Computed values

With HISS, we obtain for the La₃NiSn (101̄0) surface (space group P6₃/mmc, hexagonal) (slab thickness = 19.2 Å) an electron work function of 3.00 eV.

With HSE06, we obtain for the (11-20) surface of CaPdCuZn (space group R3m) (6.4 Å film) an electron work function of 3.84 eV.